Calculated properties

* Fm-3m NdSb(100) on R3m MoS2(0001): r2SCAN+rVV10 (remark: this method failed a lab check: work of separation) work per unit area to separate the interface into two free surfaces 0.46 J m-2
* hexagonal CrSb(0001) with a rhombohedral Bi4Se3(0001) overlayer: r2SCAN+rVV10 work per unit area to separate the interface into two free surfaces 1.62 J m-2, d_min (film–substrate) 2.61 angstrom, contact potential difference Φ(film) − Φ(substrate) 1.18 eV
* monoclinic B4C(010) with a tetragonal Rb2CaH4(001) overlayer: r2SCAN+rVV10 work per unit area to separate the interface into two free surfaces 0.73 J m-2, d_min (film–substrate) 1.23 angstrom, interface dipole barrier -2.94 eV
* CaF2(110) (fluorite type)/Sr(001) interface: r2SCAN+rVV10 (remark: this method failed a lab check: a work of adhesion's change between two substrates) reversible work per unit area to separate the interface into two free surfaces 0.62 J m-2, adhesion energy Wad (capped at twice the metal's surface energy) 0.62 J m-2, contact angle 61 degrees
* chalcopyrite AgGaTe2(101) with a hexagonal La(0001) overlayer: r2SCAN+rVV10 (remark: this method failed a lab check: work of separation) work per unit area to separate the interface into two free surfaces 2.54 J m-2
* PuBr3-type DyCl3(010) with an orthorhombic Si2N2O(110) overlayer: r2SCAN+rVV10 work per unit area to separate the interface into two free surfaces 0.35 J m-2, d_min (film–substrate) 2.24 angstrom, interface dipole barrier 0.83 eV
* Cmc21 SrBi2Ta2O9(110) on P63/mmc MoS2(0001): r2SCAN+rVV10 work per unit area to separate the interface into two free surfaces 0.33 J m-2, d_min (film–substrate) 2.79 angstrom, interface dipole barrier 0.16 eV
* cubic Tl2PtCl6(110) with a cubic Lu2Ti2O7(110) overlayer: r2SCAN+rVV10 work per unit area to separate the interface into two free surfaces 0.59 J m-2, d_min (film–substrate) 2.80 angstrom, interface dipole barrier -0.72 eV
* monoclinic Gd3BiO3(100) with an orthorhombic Ag2SO4(011) overlayer: r2SCAN+rVV10 work per unit area to separate the interface into two free surfaces 1.66 J m-2, d_min (film–substrate) 2.29 angstrom, interface dipole barrier 1.56 eV
* Pb(001) on Pt2Si(100) (ThH2 structure): r2SCAN+rVV10 reversible work per unit area to separate the interface into two free surfaces 1.73 J m-2, adhesion energy Wad (capped at twice the metal's surface energy) 0.93 J m-2, contact angle 0 degrees, equilibrium interfacial distance d0 2.25 angstrom
* Im-3m Nb(111) on Fm-3m HfO2(111): r2SCAN+rVV10 (remark: this method failed a lab check: work of separation) work per unit area to separate the interface into two free surfaces 1.54 J m-2
* I4/mcm BaTe2(112) on F-43m ZnSe(110): r2SCAN+rVV10 work per unit area to separate the interface into two free surfaces 0.56 J m-2, d_min (film–substrate) 2.67 angstrom, interface dipole barrier -1.03 eV